Computed values

orthorhombic TcMoTi(041) surface (space group Cmcm, No. 63) by r²SCAN+rVV10 -> E$_{vac}$ − E$_{F}$ 3.86 eV
orthorhombic Co$_{5}$Sc$_{2}$B$_{4}$(100) surface (space group Pbam, No. 55) by DFT (r2SCAN) (remark: on (100), next to Co) -> r2SCAN E$_{act}$ for H$_{2}$_ads dissociation 0.07 eV, H$_{2}$ dissociation TS energy (r2SCAN) -0.20 eV
monoclinic Zn$_{8}$Cu$_{16}$Ge$_{8}$OS$_{31}$(20$\bar{1}$) surface (space group Cm, No. 8) by DFT (r2SCAN) (remark: may be polar) -> surface formation energy 0.58 J/m2
Mg4HgS5 (space group I-4) by DFT (r2SCAN) -> magnetic moment 0.00 Bohr magnetons per atom
La3Ni2O7 (space group Cmcm), neutral O vacancy by DFT (r2SCAN) -> change in net magnetic moment per vacancy 2 μB
pyrochlore iridate Y$_{2}$Ir$_{2}$O$_{7}$ by r²SCAN+rVV10 -> E$_{form}$ -2.35 eV atom⁻¹
orthorhombic Ga$_{8}$Cu$_{3}$Ca$_{3}$(011) surface (space group Immm, No. 71) by DFT (r2SCAN) -> surface formation energy 1.00 J/m2
orthorhombic Ta$_{2}$YN$_{4}$ (space group Cmcm, No. 63), dilute Nb dopant by DFT (r2SCAN) -> solution enthalpy ΔH$_{sol}$ of niobium -1.70 eV, niobium solution energy E$_{sol}$ at saturation -0.06 eV, misfit volume of Nb 0.6 Å3
trigonal GaCo$_{4}$Fe(0001) surface (space group P3m1, No. 156) by DFT (r2SCAN) -> surface formation energy 2.13 J/m2
Fe5SiB2 (space group I4/mcm), interstitial F by DFT (r2SCAN) -> F–host binding energy for a single guest atom 0.07 eV, volume change on inserting one F atom 10.6 Å3, change in total magnetic moment of the cell on adding one F atom 0.65 μB
orthorhombic AuBa (space group Pnma, No. 62) by DFT (r2SCAN) -> bulk modulus B$_{0}$ 34 GPa
rhombohedral Hf$_{15}$Y$_{16}$SbO$_{56}$ (space group R$\bar{3}$m, No. 166) by DFT (r2SCAN) -> ρ 7.46 g/cc, formation energy with respect to competing phases 49 meV atom⁻¹, cohesive energy per atom 7.42 eV atom⁻¹, total DOS at the Fermi energy 0.06 per eV per atom
monoclinic WCdMg$_{2}$O$_{6}$ (space group P2$_{1}$, No. 4) by DFT (r2SCAN) -> magnetic moment 0.00 Bohr magnetons per atom
orthorhombic CuGd$_{2}$KS$_{4}$ (space group Cmcm, No. 63) by hybrid DFT (HSE06) -> calculated smallest direct band-gap energy E$_{g}$,dir 2.05 eV
MgHg2 (space group I4/mmm) by RPA on RPBE's orbitals, for r²SCAN's lowest face -> surface energy in the random phase approximation 0.53 J/m2
Mg3Te2Se (space group Cc) by DFT (r2SCAN) -> mean atomic volume 31.1 Å³/atom